Computed values

DD-r2SCANH with spin-orbit coupling predicts that tetragonal MgGa2Te4 [I-4, no. 82] has a calculated band gap of 2.11 eV.